Simulation summary

ordered Mg₀.₂₅Zn₀.₇₅Se₀.₇₅Te₀.₂₅ (space group Amm2) by DFT-PBEsol (remark: doubtful) -> orientationally averaged electronic relative permittivity ε_r,∞ 7.099, mean long-wavelength refractive index 2.664
Rb₂ZrCl₂Br₄ (space group C2/m) by DFT-PBEsol -> orientationally averaged electronic relative permittivity ε_r,∞ 3.497, mean long-wavelength refractive index 1.870
CaInAlCl2F4 (space group C2) by DFT-PBEsol -> orientationally averaged electronic relative permittivity ε_r,∞ 2.807, mean long-wavelength refractive index 1.675
Ba₄PI₅ (space group C2/m) by DFT (r2SCAN) -> orientationally averaged electronic relative permittivity ε_r,∞ 3.785, mean long-wavelength refractive index 1.945
KLaGeF₆ (space group P3) by EV93 -> orientationally averaged electronic relative permittivity ε_r,∞ 2.587, mean long-wavelength refractive index 1.609, n_e − n_o 0.031
ZnHfO₃ (space group R3c) by PBEsol+U -> orientationally averaged electronic relative permittivity ε_r,∞ 4.628, mean long-wavelength refractive index 2.151, n_e − n_o -0.025
HfSiC₂ (space group P6₃mc) by DFT-PBEsol (remark: doubtful) -> orientationally averaged electronic relative permittivity ε_r,∞ 12.78, average lattice thermal conductivity at 300 K 32.06 W/mK, in-plane (⊥ c) lattice thermal conductivity at 300 K 38.31 W/mK, κ_ph ∥ c at 300 K 19.56 W/mK, average lattice thermal conductivity of the isotopically pure crystal at 300 K 32.89 W/mK, mean long-wavelength refractive index 3.574
Li6Au2IBr3 (space group C2) by DFT (r2SCAN) -> orientationally averaged electronic relative permittivity ε_r,∞ 4.805, mean long-wavelength refractive index 2.192
Na3Ca3P2Sb (space group P-62m) by DFT (r2SCAN) (remark: doubtful) -> orientationally averaged electronic relative permittivity ε_r,∞ 7.525, mean long-wavelength refractive index 2.743
ordered ZnGe₀.₅Si₀.₅Sb₀.₅P₁.₅ (space group P1) by DFT (r2SCAN) (remark: doubtful) -> orientationally averaged electronic relative permittivity ε_r,∞ 11.68, mean long-wavelength refractive index 3.418
MgTiO₃ (space group Pm3̄m) by LDA+U -> orientationally averaged electronic relative permittivity ε_r,∞ 5.785, mean long-wavelength refractive index 2.405, n_e − n_o 0.000; vs lab value: MgTiO3 (geikielite (hexagonal), R-3): refractive index = 2.19 (mean index)
ZnSnO₃ (space group Pnma) by DFT (r2SCAN) -> orientationally averaged electronic relative permittivity ε_r,∞ 4.474, mean long-wavelength refractive index 2.115
Ba₂SbCl (space group R3̄m) by DFT-PBEsol (remark: doubtful) -> orientationally averaged electronic relative permittivity ε_r,∞ 7.505, mean long-wavelength refractive index 2.740
BaYSe₂F (space group P4/mmm) by DFT (LDA) -> orientationally averaged electronic relative permittivity ε_r,∞ 5.835, mean long-wavelength refractive index 2.416, n_e − n_o -0.399
LaSO₃Cl (space group P2₁/m) by r2SCAN+D3(BJ)-ATM -> orientationally averaged electronic relative permittivity ε_r,∞ 2.789, mean long-wavelength refractive index 1.670
MgGa₂HfO₆ (space group R3), ε_[112̄0] = +1.2%, uniaxial by r2SCAN+D3(BJ)-ATM -> orientationally averaged electronic relative permittivity ε_r,∞ 3.945, mean long-wavelength refractive index 1.986